Simulation summary

Formula  Space group  System  Theory  Remark  Result
freestanding (100) film of orthorhombic TiO<sub>2</sub> (brookite, space group Pbca) with a thickness of 6 cation layers  -  indexed on a 9.2 × 5.4 × 5.1 Å cell, at -2% biaxial strain, bare  r2SCAN+rVV10  not checked against measurements; the k-mesh can miss a band edge  average ionization potential of the two surfaces 8.03 eV; electron affinity averaged over both surfaces 5.27 eV; theoretical band-gap energy (counting any surface states) 2.8 eV
one phosphorus atom on free-standing single-layer hexagonal BN containing a single nitrogen vacancy  -  the relaxed defect's two sides differ, and one is called the upper  transition-state theory on r2SCAN+rVV10  not checked against measurements; only between two bound sites, not for getting free; leaving the opening costs more; rough, by a factor of ten or more; no tunnelling  log10 of the rate of crossing the barrier through the sheet in s⁻¹ (from where it lands from above, 25 °C) -26.4; log10 of the prefactor for crossing the barrier through the sheet in s⁻¹ (from where it lands from above, 25 °C) 12.5; log10 of the rate of crossing the barrier through the sheet in s⁻¹ (from where it lands from above, 400 °C) -4.6; log10 of the prefactor for crossing the barrier through the sheet in s⁻¹ (from where it lands from above, 400 °C) 12.6
dried amorphous SiO2, with strained, exposed Si and 1.4 free OH per nm²  -  F atom (bonded to Si of the surface; level with the adsorbate-free surface's top heavy atom) of reacted F2 (split into 2 × F (on Si)), coverage 0.69 per nm²  PBEsol ΔSCF on r2SCAN+rVV10 geometries  its lab check passed, but had no case like this; one small patch, and a learned potential made the glass; the surface is metastable, as it has a lower form; other products may be lower  F 1s BE (vs. E<sub>vac</sub> of the adsorbate-free surface, one-point calibration to experiment) 692.26 eV
amorphous InGaZnO<sub>4</sub> quenched at 3 K/ps  -  O atom (bonded to 1 In, 1 Ga and 1 Zn; 3.28 Å from the defect) at interstitial H (charge -1; as H on metal; nearest metals In at 1.8 Å, Ga at 1.9 Å, Ga at 2.5 Å, Ga at 2.8 Å and In at 3.8 Å)  HSE06 on r2SCAN geometries  such values missed their lab check; a learned potential made the glass; usually not the lowest form at this charge; includes a lasting rearrangement of the glass  C_Q (e²qQ/h) of ¹⁷O 4.98 MHz
reaction RuCp2* → Ru(Cp)* + (Cp)* on Ru(0001) precovered with 5.0 O per nm²  -  1.59 nm² cell  rev-vdW-DF2  this method missed its lab check on clean surfaces' barriers; DFT didn't follow the whole path  reaction barrier measured from the adsorbed reactant 1.34 eV; transition-state energy referenced to the vapour-phase reactant 0.31 eV
isolated system of one neutral sodium atom and one neutral hafnium atom  -  lowest electronic state found, head-on collision, by centre-of-mass energy  scalar-relativistic CCSD(T)  not checked against measurements; lacks spin-orbit coupling, which matters here  closest-approach distance at 3 eV 1.965 Å; closest-approach distance at 10 eV 1.581 Å; closest-approach distance at 30 eV 1.287 Å; closest-approach distance at 100 eV 0.979 Å
2×1-reconstructed (100) face of silicon with each row consisting of identically oriented OH–Si–Si–H dimers  -  band of the bend of OH bonded to Hf and Si (one mode per cell) at the reacting site after the step O-H* + HfCl4 → O-HfCl3* + HCl, 1.2 nm² cell  rev-vdW-DF2  the product may have lower forms  wave number (harmonic) 1030 cm⁻¹
silicon nitride cluster model Si(NHSiH<sub>3</sub>)<sub>2</sub>(OH)-NHSiH<sub>3</sub> in the second intermediate state of its Si–N bond-breaking reaction with aqueous H<sub>2</sub>PO<sub>4</sub>⁻  -  3 further explicit waters, etchant at 1 mol/L, associative path; at this point: adduct  ωB97M-V/SMD//B3LYP-D4  -  Si-N Wiberg bond order (bond to the leaving group) 0.37; IAO atomic charge at the Si centre 1.74 e; intrinsic atomic orbital (IAO) charge of the departing nitrogen -0.93 e
Si<sub>27</sub>C<sub>18</sub>O<sub>45</sub>H<sub>54</sub> model of organosilicate glass (SiCOH) with a methyl-to-silicon ratio of 2:3  -  one triplet O2 molecule, at one cell's bottleneck, centred 1.87 Å from the nearest atom of the undisturbed glass, closest contact O to H 2.54 Å, at the transition state  r2SCAN+rVV10  the glass is a bond-switching model; the search can miss sites where the gas takes an electron or reacts; what the saddle joins is unconfirmed  molecular Bader charge -0.02 e; proportion of the isolated molecule's spin that remains localised on it 0.99; molecular bond length 1.225 Å; largest single-atom displacement of the glass network 1.19 Å; strain energy E<sub>strain</sub> of the host glass 0.12 eV
isolated system of one neutral scandium atom and one neutral gold atom  -  lowest electronic state found, classical scattering by the repulsive part of the potential, by centre-of-mass energy  scalar-relativistic r2SCAN  not checked against measurements  cross section for momentum transfer at an energy of 100 eV 4.33 Å²; cross section for momentum transfer at an energy of 300 eV 2.76 Å²; cross section for momentum transfer at an energy of 1000 eV 1.56 Å²; cross section for momentum transfer at an energy of 3000 eV 0.828 Å²
gas-phase electron-impact dissociative ionization e + ZrO(OH) → Zr(OH)⁺ + O + 2e  -  -  CCSD(T)//ωB97X-D3(BJ)  not checked against measurements  thermodynamic threshold energy at 0 K 14.00 eV
SiBr<sub>4</sub> + N<sub>2</sub>H<sub>4</sub> → SiBr<sub>3</sub>NHNH<sub>2</sub> + HBr (gas-phase protonolysis)  -  -  PW6B95-D3(BJ)//ωB97X-D3(BJ)  -  enthalpy change of the reaction at 298 K 6.5 kJ mol⁻¹
gas-phase reaction Cr(C2Me2)(CO)5 → Cr(C2Me2)(CO)4 + CO  -  C2Me2: 2-butyne  a collision-limit estimate on CCSD(T)//PBE0-D3(BJ)  not checked against measurements; the program warned about an electronic state  upper bound on log10(k∞/s⁻¹) at 200 °C 10.6; upper bound on log10(k∞/s⁻¹) at 300 °C 11.8; upper bound on log10(k∞/s⁻¹) at 400 °C 12.6
MoSi2  I4/mmm  Rh on Mo's site  RPBE  not checked against measurements  formation energy relative to the most stable Rh site in the extreme Mo-rich limit, where a native defect has zero formation energy 2.01 eV; formation energy relative to the most stable Rh site in the extreme Si-rich limit, where a native defect has zero formation energy 0.00 eV; formation energy above that of the most favorable Rh site, for chemical potentials at the middle of their allowed range 0.00 eV
monoclinic hafnia  -  interstitial O paired with a substitutional Si impurity at the Hf site (O<sub>i</sub>–Si<sub>Hf</sub>), charge -2, on the O site with 3 Hf at 2.04 to 2.14 Å, atom: Hf with 8 O at 2.04 to 2.34 Å, 1.9 Å from the defect  HSE06 ΔSCF on r2SCAN geometries  such values missed their lab check, which had only other elements; the frozen core may make Hf's shifts 10 to 20% too large  Hf 4f core-level binding energy shift from the defect-free crystal -0.54 eV
Σ65 (11 3 0)[001] symmetric tilt grain boundary in bcc W  -  -  RPBE  the same calculation in r2SCAN missed its lab check  grain boundary energy 2.445 J m⁻²
monolayer of MoS2  -  one impact of a neutral 25 eV H atom, incident along the normal, on a line that passes 1.44 Å from S at the top and 1.89 Å from S at the top, slab at 0 K, depths below the host's highest atom, negative above it  r2SCAN molecular dynamics  one trajectory, not a mean  potential energy change at 5.6 fs 0.56 eV; potential energy change at 6.1 fs 0.53 eV; potential energy change at 7.4 fs 0.33 eV; potential energy change at 9.3 fs -0.01 eV; potential energy change at 10.2 fs -0.16 eV; potential energy change at 12 fs -0.06 eV
amorphous InGaZnO_x (In/Ga/Zn molar ratio 3/1/1)  -  O atom (bonded to 3 In and 1 Zn; 3.87 Å from the defect) at an O vacancy holding two H (charge +2; as one H on metal and a hydroxyl; the missing O was bonded to 1 In and 3 Zn; nearest metals In at 2.0 Å, Zn at 2.1 Å, Zn at 2.3 Å, Zn at 2.8 Å and Zn at 3.1 Å)  LAK on r2SCAN geometries  such values missed their lab check; a learned potential made the glass  C_Q (e²qQ/h) of ¹⁷O -2.90 MHz
isolated system of one neutral scandium atom and one neutral yttrium atom  -  lowest electronic state found, spin-unrestricted  scalar-relativistic LDA  unlike r2SCAN's  net number of unpaired spins at a separation of 0.8 Å 0.00; net number of unpaired spins at a separation of 1.6 Å 0.00; net number of unpaired spins at a separation of 2.2 Å 0.00
heavily Ge-doped ZnO (P6₃mc) at a doping level of 5.9×10²⁰ cm⁻³ (1.39% of Zn replaced)  -  periodic array of neutral dopants, at the undoped r2SCAN lattice, no spin-orbit coupling  r²SCAN  not checked against measurements  dopant-induced VB edge shift (host-core reference) -0.017 eV; valence-band-edge spectral weight after doping 94 %; Ge character of the VBM 0.0 %; doping-induced conduction band edge shift (aligned at the host cores) -0.113 eV; CBM spectral weight 96 %; fraction of the conduction band edge state on germanium 2.0 %
elementary step (CH₃)₂NNH₂* → CH₃N(CH₃)NH* + H* on the N-terminated (101̄1) surface of ε-phase TaN  -  -  r2SCAN+rVV10//rev-vdW-DF2  not checked against measurements  reaction energy at infinite separation of the adsorbed species -1.53 eV
hexagonal gallium(III) nitride  -  substitutional Br impurity at the N site (BrN), charge +2, no free-carrier scattering, 1e20 defects/cm³  PBEsol (partly with r2SCAN force constants) + T-matrix and Boltzmann transport  the same calculation in r2SCAN missed its lab check on dopants that give free carriers; the defect's scattering is probably a little low  average phonon-defect scattering rate at 1 THz due to force-constant changes only 0.062 ns⁻¹; average phonon-defect scattering rate at 1.5 THz due to force-constant changes only 0.37 ns⁻¹; average phonon-defect scattering rate at 2 THz due to force-constant changes only 1.5 ns⁻¹; average phonon-defect scattering rate at 3 THz due to force-constant changes only 69 ns⁻¹; average phonon-defect scattering rate at 4 THz due to force-constant changes only 88 ns⁻¹; average phonon-defect scattering rate at 6 THz due to force-constant changes only 75 ns⁻¹
2H-WSe2  P63/mmc  Mo on W's site  DD-RSH-CAM  a further charge may be stable  single stable charge state of the dopant 0.00 e
gas-phase reaction InMe3 + H2O → InMe2(OH) + CH4  -  -  CCSD(T)//PBE0-D3(BJ)  not checked against measurements; the barrier from the reactants' complex may be much higher  ΔH^‡ at 298 K for one step, referenced to isolated reactants 43.9 kJ mol⁻¹
MeCpH adsorbed on Ir(111)  -  MeCpH: 1-methylcyclopentadiene  rev-vdW-DF2  this method missed its lab check on binding energies  harmonic Gibbs free energy of adsorption at 10 Pa and 200 °C -1.03 eV; harmonic Gibbs free energy of adsorption at 10 Pa and 300 °C -0.72 eV; harmonic Gibbs free energy of adsorption at 10 Pa and 400 °C -0.42 eV
freestanding (001)-oriented ZrO<sub>2</sub> thin film 2 cation layers thick, cut from the ferroelectric orthorhombic Pca2_1 phase  -  polar axis c, with 2 H2O taken up on each face and 1 × (H⁺ taken off on the positive face and H⁺ added on the negative face) per 27 Å² cell  LDA on r2SCAN+rVV10 geometries  not checked against measurements; sensitive to the arrangement of H  vacuum level (VL) offset of the +P face with respect to the −P face 0.35 eV
Al<sub>0.67</sub>Sc<sub>0.33</sub>N (wurtzite), B content 16.7% of cation sites  -  (0001) film at 0% biaxial strain, one quasi-random Al24Sc16B8N48 cell, single domain  r²SCAN  the same calculation in r2SCAN+rVV10 missed its lab check  d33,f (clamped film, out-of-plane) 11.50 pm/V
amorphous In-Ga-Zn oxide (In:Ga:Zn = 4:1:1)  -  In atom (bonded to 5 O at 2.05 to 2.34 Å), defect-free, quenched sample 3  LAK on r2SCAN geometries  such values missed their lab check, which had only other elements; a learned potential made the glass  ¹¹⁵In nuclear quadrupole coupling constant (C_Q) 244 MHz
a 4-atom Ta cluster on bare α-Al2O3(0001)  -  lowest form found, unreacted with the surface  PBEsol  the same calculation in r2SCAN+rVV10 missed its lab check; the flat form isn't level  binding energy per atom relative to isolated adatoms (positive = bound) 2.23 eV; E_(N−1) + E<sub>1</sub> − E<sub>N</sub> (adsorbed clusters and isolated adatom) 3.24 eV; E/atom above the bulk metal 2.65 eV; E<sub>bind</sub> per atom, free-atom reference (positive = stable) 6.29 eV; energy cost of dividing into two surface-bound clusters with 2 and 2 atoms 4.48 eV
Al<sub>3</sub>Sc(111) slab with one Rh atom substituted at the Sc site 4.9 Å below its Al/Sc-terminated surface  -  -  rev-vdW-DF2  -  Rh height above the topmost atoms of the clean surface -4.53 Å; shift of Rh from its lattice site 0.62 Å; Rh–Al nearest-neighbour distance 2.52 Å; QTAIM charge of Rh -2.43 e; max. host atom displacement 0.16 Å
TiO<sub>2</sub> (rutile phase, 8-f.u. supercell, 1 Ti replaced with Sn)  -  (101) film clamped to the lattice of MoO2, space group P1, the ideal rutile cell's axes  r2SCAN+rVV10  this method missed its lab check; for one orientation of the dopants; the cell is polar, so this may be a frozen ferroelectric's response; r2SCAN+rVV10 missed a lab check of how strain shifts anatase's soft mode; undoped rutile TiO2 comes out much too soft  frequency of the soft mode polarized along a 65 cm⁻¹; soft-mode frequency ω<sub>s</sub> in the b direction 65 cm⁻¹; soft-mode frequency (E ∥ c) 102 cm⁻¹; soft-mode share of the a-axis lattice permittivity 0.35; proportion of the ionic dielectric response along b arising from the soft phonon 0.27; fraction of the c-axis ionic permittivity due to the soft mode 0.49
single Cu adatom on the bare Ti termination of TiN(111)  -  -  r2SCAN+rVV10  this method missed its lab check on barriers; the program warned about an electronic state; the slab's magnetism may be an artefact  adatom migration barrier for hopping in the most favourable direction 0.109 eV